First-principles data

Compound & Symmetry & Functional & W spin magnetic moment m_s [μ_B] \\
\hline
beta-tungsten oxide (W₁₀O₂₉) & - & rev-vdW-DF2 & 0.00 \\
monoclinic WO₂ & P2₁/c, monoclinic & r²SCAN+D3 & 0.00 \\